Calculated properties

Formula & Symmetry & Case & Functional & Remark & Result \\
\hline
Ba3Al5 & P63/mmc & r2SCAN structure & PBEsol + Boltzmann transport with a constant mean free path & not checked against measurements & transverse ordinary magnetoresistance Δρ/ρ0 (three-axis mean, B × mean free path = 100 T·nm) 3.0 %; transverse ordinary magnetoresistance Δρ/ρ0 (three-axis mean, B × mean free path = 1000 T·nm) 54 %; orbital Δρ/ρ (B ∥ I, three-axis average, Bℓ = 100 T nm) 1.5 %; orbital Δρ/ρ (B ∥ I, three-axis average, Bℓ = 1000 T nm) 20 % \\
Ga2O3 in the amorphous state & - & O atom (bonded to 3 Ga at 1.85 to 1.98 Å) (the lower in coupling of 2 such), quenched sample no. 4, free of defects & r2SCAN meta-GGA & such values missed their lab check; a learned potential made the glass & ¹⁷O quadrupole coupling constant (C_Q) 5.29 MHz; asymmetry parameter η of the electric field gradient tensor 0.10 \\
amorphous In-Zn-O with In:Zn = 1:5 & - & Zn atom (bonded to 4 O; 3.44 Å from the defect) at an O vacancy holding one H (charge +1; as H on metal; the missing O was bonded to 4 Zn; nearest metals Zn at 2.0 Å, Zn at 2.1 Å, Zn at 2.2 Å, Zn at 2.6 Å and Zn at 3.6 Å) & r2SCAN meta-GGA & such values missed their lab check; a learned potential made the glass; includes a lasting rearrangement of the glass & ⁶⁷Zn quadrupole coupling C_Q (eQV_zz/h) 47.9 MHz; asymmetry parameter η of the electric field gradient tensor 0.17 \\
m-ZrO2 & - & S atom occupying an O lattice site (S_O), lowest-energy configuration for each charge state & DD-r2SCAN & not checked against measurements & lowest principal elastic dipole moment at charge 0 (positive sign: defect expands the lattice) -5.0 eV; P2 (q = 0), elastic dipole tensor eigenvalue with P1 ≤ P2 ≤ P3 (positive for expansion) 6.6 eV; highest principal component of the elastic dipole tensor, P_max (charge state 0, positive for expansion of the host) 22.4 eV \\